First-principles data

| Formula | Space group | Case | Theory | Remark | Result |
|---|---|---|---|---|---|
| Al3YN4 | Cm | Mo replacing Y, chemically ordered alloy | DD-RSH-CAM | - | distance from the Mo atom to its nearest neighbour, N (charge 0) 1.95 Å; displacement of the Mo atom from the lattice site (charge 0) 0.24 Å; distance from the Mo atom to its nearest neighbour, N (charge -1) 2.02 Å; displacement of the Mo atom from the lattice site (charge -1) 0.26 Å |
| Al7BN8 | Cm | Mo replacing Al, alloy with ordered site occupancy, 4b crystallographic site with 4 adjacent nitrogen atoms, 1.90 Å away on average | HSE06 | - | distance from the Mo atom to its nearest neighbour, N (charge -3) 2.12 Å; displacement of the Mo atom from the lattice site (charge -3) 0.33 Å |
| GaAl7N8 | Cm | Mo on Ga's site, an ordered alloy | HSE06 | - | distance from the Mo atom to its nearest neighbour, N (charge +3) 1.85 Å; displacement of the Mo atom from the lattice site (charge +3) 0.04 Å; distance from the Mo atom to its nearest neighbour, N (charge +2) 1.89 Å; displacement of the Mo atom from the lattice site (charge +2) 0.09 Å; distance from the Mo atom to its nearest neighbour, N (charge +1) 1.96 Å; displacement of the Mo atom from the lattice site (charge +1) 0.15 Å |
| AlN | - | Mo replacing Al | HSE06 | - | distance from the Mo atom to its nearest neighbour, N (charge +3) 1.84 Å; displacement of the Mo atom from the lattice site (charge +3) 0.03 Å; distance from the Mo atom to its nearest neighbour, N (charge +2) 1.88 Å; displacement of the Mo atom from the lattice site (charge +2) 0.09 Å; distance from the Mo atom to its nearest neighbour, N (charge +1) 1.96 Å; displacement of the Mo atom from the lattice site (charge +1) 0.16 Å |
| InAl7N8 | Cm | interstitial Mo, an ordered alloy | HSE06 | - | distance from the Mo atom to its nearest neighbour, N (charge +4) 1.77 Å; distance from the Mo atom to its nearest neighbour, N (charge +3) 2.08 Å; distance from the Mo atom to its nearest neighbour, N (charge +2) 2.10 Å; distance from the Mo atom to its nearest neighbour, N (charge +1) 2.23 Å; distance from the Mo atom to its nearest neighbour, N (charge 0) 2.24 Å |
| Al7ScN8 | Cm | Mo interstitial, chemically ordered alloy | r2SCAN | this charge state isn't settled | distance from the Mo atom to its nearest neighbour, N (charge +4) 1.81 Å |
| BN | F-43m | Mo replacing B | DD-RSH-CAM | - | distance from the Mo atom to its nearest neighbour, N (charge +2) 1.81 Å; displacement of the Mo atom from the lattice site (charge +2) 0.04 Å; distance from the Mo atom to its nearest neighbour, N (charge +1) 1.85 Å; displacement of the Mo atom from the lattice site (charge +1) 0.02 Å; distance from the Mo atom to its nearest neighbour, N (charge 0) 1.84 Å; displacement of the Mo atom from the lattice site (charge 0) 0.13 Å |